Computed values

NbAl5 (P-62c, #190) was studied in r²SCAN, where its volumetric mass density equals 3.94 g/cc, its energy relative to competing phases equals 93 meV per atom, its E_coh equals 4.29 eV per atom and its N(EF) equals 0.67 per eV per atom.

CsAsP2O7 (C2, #5) was studied in r²SCAN, where its volumetric mass density equals 3.34 g/cc, its energy relative to competing phases equals 39 meV per atom and its E_coh equals 4.84 eV per atom.

Within r²SCAN, MoBO3 (R-3c, #167) is found to have a volumetric mass density of 5.13 g/cc, an energy relative to competing phases of 56 meV per atom and an E_coh of 6.23 eV per atom.

Ra4SnBi (I4mm) was studied in r²SCAN, where its volumetric mass density equals 6.80 g/cc, its energy relative to competing phases equals 77 meV per atom, its E_coh equals 2.58 eV per atom and its N(EF) equals 0.39 per eV per atom.

15R-ZnS was studied in r²SCAN+rVV10, where its volumetric mass density equals 4.18 g/cc, its energy relative to competing phases equals -570 meV per atom and its E_coh equals 3.35 eV per atom. Experimentally, ZnS (phase not stated) has a cohesive energy of 3.16 eV per atom. Experimentally, ZnS (β, hexagonal 6mm, P63mc) has a density of 4.1 g/cm³ (single crystal).

Ba2BiO (Fd-3m, #227) was studied in r²SCAN+rVV10, where its volumetric mass density equals 6.75 g/cc, its energy relative to competing phases equals 383 meV per atom, its E_coh equals 4.10 eV per atom and its N(EF) equals 0.32 per eV per atom.

Within r²SCAN, Fe3Al (I4/mmm) is found to have a volumetric mass density of 6.66 g/cc, an energy relative to competing phases of 30 meV per atom, an E_coh of 4.55 eV per atom and a N(EF) of 0.53 per eV per atom. Measurements on Fe3Al (DO_3, Fm-3m) find a density of 6750 kg/m³, or 6.75 g/cm³.

Within r²SCAN, CaDy3Ni6P6O2 (Pmma, #51) is found to have a volumetric mass density of 6.93 g/cc, an energy relative to competing phases of 102 meV per atom and a N(EF) of 0.52 per eV per atom.